First-principles data

According to HSE06 on r2SCAN geometries, an O atom (bonded to 2 In, 1 Ga and 1 Zn at 1.87 to 2.18 Å) in low-density amorphous InGaZnO4 (5.24 g/cm³) (pristine, quenched model 4) (remark: such values missed their lab check; a learned potential made the glass; the sign means little, as η is near 1) has an oxygen-17 quadrupolar coupling C_Q of 2.08 MHz.